Simulation summary

DFT (PBEsol) run on hexagonal Cu2InAlO4 (P-6m2, No. 187), uniaxial [0001] strain of +1% finished: theoretical band-gap energy = 0.42 eV
HSE06 hybrid DFT run on orthorhombic HfGeTi2O8 (Pmm2, No. 25), (001) plane strained biaxially by -1% finished: theoretical band-gap energy = 4.12 eV